Computed values

amorphous InGaZnO4, O atom (bonded to 2 Ga and 1 Zn; 3.81 Å from the defect) at interstitial H (charge -1; as H on metal; nearest metals In at 1.9 Å, In at 2.2 Å, Ga at 2.6 Å, Ga at 2.6 Å and Zn at 2.8 Å) | HSE06 on r2SCAN geometries (remark: such values missed their lab check; a learned potential made the glass; usually not the lowest form at this charge) | ¹⁷O quadrupole coupling C_Q (eQV_zz/h) 5.32 MHz